Ti4C2GeZn (space group P-6m2) was studied in DFT-r2SCAN, where its e-ph resistivity at 300 K (I ∥ ab) equals 17.62 μΩ-cm, its c-axis ρ_e-ph at 300 K equals 138.3 μΩ-cm, its λ_ep equals 0.335 and its 300 K electron mean free path equals 8.010 nm.
Within DFT-r2SCAN, SrPt3Ga2 (space group P6/mmm) is found to have an e-ph resistivity at 300 K (I ∥ ab) of 34.19 μΩ-cm, a c-axis ρ_e-ph at 300 K of 4.354 μΩ-cm, a λ_ep of 0.323 and a 300 K electron mean free path of 14.67 nm.
Within DFT-r2SCAN, Ga2NAs (space group P3m1) (-1% biaxial strain in the (0001) plane) is found to have an e-ph resistivity at 300 K (I ∥ ab) of 34.45 μΩ-cm, a c-axis ρ_e-ph at 300 K of 53.80 μΩ-cm, a λ_ep of 0.245 and a 300 K electron mean free path of 15.62 nm.
Within DFT-r2SCAN, BaY (space group P6_3/mmc) (remark: doubtful) is found to have an e-ph resistivity at 300 K (I ∥ ab) of 134.4 μΩ-cm, a c-axis ρ_e-ph at 300 K of 185.6 μΩ-cm, a λ_ep of 1.102 and a 300 K electron mean free path of 1.273 nm.
Within DFT-r2SCAN, Au5Cu3 (space group P4/mmm) is found to have an e-ph resistivity at 300 K (I ∥ ab) of 3.350 μΩ-cm, a c-axis ρ_e-ph at 300 K of 4.258 μΩ-cm, a λ_ep of 0.219 and a 300 K electron mean free path of 25.80 nm.
Within DFT-r2SCAN, Pt3Zn (space group I4/mmm) (fixed Ir3Zn cell) is found to have an e-ph resistivity at 300 K (I ∥ ab) of 27.96 μΩ-cm, a c-axis ρ_e-ph at 300 K of 32.31 μΩ-cm, a λ_ep of 0.576 and a 300 K electron mean free path of 3.938 nm.
Ta2HfW5 (space group P-4m2) was studied in DFT-r2SCAN, where its e-ph resistivity at 300 K (I ∥ ab) equals 10.51 μΩ-cm, its c-axis ρ_e-ph at 300 K equals 11.19 μΩ-cm, its λ_ep equals 0.414 and its 300 K electron mean free path equals 8.150 nm.
Within DFT-r2SCAN, Rh3Sn (space group P6_3/mmc) (fixed Ni3Sn cell) is found to have an e-ph resistivity at 300 K (I ∥ ab) of 20.84 μΩ-cm, a c-axis ρ_e-ph at 300 K of 9.747 μΩ-cm, a λ_ep of 0.399 and a 300 K electron mean free path of 7.480 nm.
Within DFT-r2SCAN, ZrPtNiGa (space group P-6m2) is found to have an e-ph resistivity at 300 K (I ∥ ab) of 23.56 μΩ-cm, a c-axis ρ_e-ph at 300 K of 50.38 μΩ-cm, a λ_ep of 0.442 and a 300 K electron mean free path of 5.081 nm.
Sc2PdCu (space group P4/mmm) (on the lattice of Sc2PdAg) was studied in DFT-PBEsol (remark: doubtful), where its e-ph resistivity at 300 K (I ∥ ab) equals 24.36 μΩ-cm and its λ_ep equals 0.621.
LaZrN2 (space group R-3m) (fixed YZrN2 cell) was studied in DFT-PBEsol, where its e-ph resistivity at 300 K (I ∥ ab) equals 12.10 μΩ-cm, its c-axis ρ_e-ph at 300 K equals 10.67 μΩ-cm, its λ_ep equals 0.385 and its 300 K electron mean free path equals 11.29 nm.
AlRu2B2 (space group P4/mbm) was studied in DFT-r2SCAN (remark: doubtful), where its e-ph resistivity at 300 K (I ∥ ab) equals 282.0 μΩ-cm, its c-axis ρ_e-ph at 300 K equals 93.20 μΩ-cm, its λ_ep equals 1.725 and its 300 K electron mean free path equals 1.017 nm.